compound & space group & system & functional & remark & result \\
\hline
CH3C* → CH3* + C* on W(110) & - & - & r2SCAN+rVV10//rev-vdW-DF2 & not checked against measurements & reaction energy for separately adsorbed reactants and products -0.14 eV \\
excess Mg atom in non-crystalline MgSiO3 & - & charge q = +2, average of all cells & r2SCAN+rVV10 on r2SCAN geometries & not checked against measurements; a learned potential made the glass & barrier to diffuse 10 Å from its lowest-energy site 2.31 eV \\
near-interface V_O, SiO2 on Si-strained Si0.5Ge0.5(001) & - & 0.3 Å into the Si0.5Ge0.5 from interface 1, at a site bonded to 2 Si, Fermi level at the VBM of Si0.5Ge0.5, against O2 molecules & HISS & one site in one model; not checked against measurements & formation energy (q = 0) 5.42 eV \\
α-cristobalite SiO2(101) slab bearing 4.9 single silanols (≡Si-OH) per square nanometer of surface & - & band of the bend of OH bonded to Si (mixed with the motion of the slab's own bonds; the 3rd highest in wavenumber of 3 such; one mode per cell) at the reacting site after the step O-H* + HfCp(NMe2)3 → O-Hf(C5H5)(NMe2)2* + HNMe2, 1.6 nm² supercell & PBEsol & such values missed their lab check in r2SCAN+rVV10; the product may have lower forms & band position (harmonic approximation) 978 cm-1 \\
O vacancy near an interface of the HfO2/SiO2/Si(110) stack & - & in the a-HfO2 film, 0.9 Å past its first interface with SiO2 (interface 2 of the stack), site's bonded neighbours: 3 Hf & HSE06 & one site in one model; a lower structure may be missing; this method missed its lab check & ε(+2/0) − E_VBM, Si 0.81 eV; depth of the (+2/0) transition level below the Si conduction band edge 0.32 eV; ε(+2/0) − E_VBM, a-SiO2 4.52 eV; trap depth below the conduction band of amorphous SiO2, +2/0 transition 2.95 eV; ε(+2/0) − E_VBM, a-HfO2 3.63 eV; trap depth below the conduction band of amorphous HfO2, +2/0 transition 1.92 eV \\
L12 Pt3Zn & Pm-3m & geometry optimized at the r²SCAN level & r2SCAN + Boltzmann transport with a constant mean free path & not checked against measurements & transverse orbital magnetoresistance ratio averaged over three axes for field times mean free path of 100 T nm 0.87 %; transverse orbital magnetoresistance ratio averaged over three axes for field times mean free path of 1000 T nm 34 %; three-axis-averaged longitudinal orbital magnetoresistance at Bλ = 100 T·nm 0.37 %; three-axis-averaged longitudinal orbital magnetoresistance at Bλ = 1000 T·nm 10 % \\
Pt(111) with 3.7 Cl per nm² on its terrace & - & etch step *PtCl2 + *Cl → PtCl3(g) (the Pt is an adatom, and takes Cl from the terrace), 1.07 nm² cell & transition-state theory on RPBE//r2SCAN+rVV10 & not checked against measurements; its electronic state is in doubt; the products lie above the transition state & log10 k for crossing the barrier at 25 °C (k in s⁻¹) 5.6; log10 k for crossing the barrier at 250 °C (k in s⁻¹) 8.5; log10 k for crossing the barrier at 600 °C (k in s⁻¹) 10.1 \\
the gas-phase dissociation SnH(OMe)3⁺ → SnH(OMe)2 + OCH3⁺ (rearranged) & - & - & ωB97M-V//ωB97X-D3(BJ) & not checked against measurements & energy change on dissociation at 0 K 1.22 eV \\